ErFeIr (1 2 1) [Imma] / r²SCAN / γ_surf: 2.05 J/m²
Y6Cu2Ag (11-21) [P-62m] / r2SCAN+rVV10 / γ_surf: 1.28 J/m²
Li2ZrTeO6 (01-15) [R3] / r²SCAN (remark: may be polar) / γ_surf: 1.56 J/m²
CsCl-type LiPd (3 1 0) [Pm-3m] / r²SCAN / γ_surf: 1.21 J/m²
Ca2AgSbO6 [P21/c], (111) surface / r2SCAN+rVV10 (remark: may be polar) / γ_surf: 1.30 J/m²
ordered In0.125Ga1.875GeS (0 1 1) [C2] / r²SCAN / γ_surf: 0.70 J/m²
Zr3AuS (0 2 3) [Cmcm] / r2SCAN+rVV10 / γ_surf: 1.73 J/m²
HfZr2N2 (1 0 1) [C2/m] / r²SCAN / γ_surf: 1.81 J/m²